DFT results

* reaction Ir(cyclo[CCH2CH2CHCHCH2CH2CH])(Cp)* → Ir(Cp)* + cyclo[CCH2CH2CHCHCH2CH2CH]* on Ir(100): RPBE//rev-vdW-DF2 (remark: an adsorbate's ring lies on the surface, and has nearly left its metal; the saddle is mainly another motion than the bond's breaking; further bonds break past the saddle) activation energy from the adsorbed reactant 0.92 eV